Q: What does r2SCAN+U, at the ground state's structure give for β-Ca2SiO4?
A: The estimated depth of Eu²⁺'s 5d level below the conduction band is 0.58 eV.